Computed values

Ba2CuTeO6 (space group I4/mmm) / r2SCANh / E_form -2.0 eV/atom
MnCo3Si4 (space group R3) / DFT (r2SCAN) / volume 11 Å3/atom
LiMgAs (space group P4/nmm) / AFQMC on the volume (with the RPA's size correction) / AFQMC bulk modulus 37.2 GPa / AFQMC atomic volume 20.29 Å3/atom / relative AFQMC correction to the equilibrium volume -0.3 %
double perovskite strontium copper tellurate / G₀W₀@HSE06 / minimum spin-conserving direct band gap (HSE06+G0W0) 4.69 eV / energy separation between spin-up and spin-down conduction band minima from one-shot GW on HSE06 0.00 eV / HSE06+G0W0 band gap 4.62 eV / VBM exchange splitting ΔE_ex (G₀W₀/HSE06) 0.00 eV
Ti5CuSb3 (space group P6_3/mcm) / DFT (r2SCAN) / density 7.05 g/cm^3 / energy above the convex hull of competing phases -33 meV per atom / cohesive energy of the solid 4.43 eV/atom / density of states at the Fermi level 0.53 per eV per atom
ilmenite magnesium metatitanate, (10-17) surface plane / DFT (r2SCAN) / surface formation energy 1.2 J/m^2
Mn5ZnGa4 (space group P4/mmm) / r2SCAN+DMFT at 600 K with a fixed double counting / spectral weight on magnetic ions normalised to the total at the poorer edge of the DMFT energy gap, assigned 0 if there is no gap or a broad band sets it 0.00 % / average long-lived magnetic moment of the Mn atoms from DMFT 2.90 μB
Ti3AlO (space group Cmcm) / r2SCAN+DMFT at 600 K with a fixed double counting, paramagnetic / paramagnetic DMFT band gap 0.0 eV / DMFT mass enhancement 1.20 / DMFT-calculated electronic heat capacity coefficient per f.u. 8.0 mJ/(mol K²) / DMFT local moment μ_loc (instantaneous) 1.602 μB / long-lived local magnetic moment (DMFT) 0.14 μB